[r2SCAN] ordered LiAgAuIn0.5Al0.5 in P-4m2, #115: interband ε2 (3 eV) = 11, interband ε2 (5 eV) = 3.7